Calculated properties

We ran SOGGA on trigonal ordered WSe<sub>0.5</sub>Te<sub>1.5</sub> (#164) and found that its calculated largest energy gap near the Fermi level is 0.409 eV and its calculated energy of the lowest unoccupied state relative to the highest occupied state is 0.409 eV. When the (010) surface of Rb2LiAs (Cmcm) (16.4 Å film) is calculated with DFT-r2SCAN (remark: doubtful: it includes the strain energy of another functional's geometry), the surface formation energy is 0.55 J/m².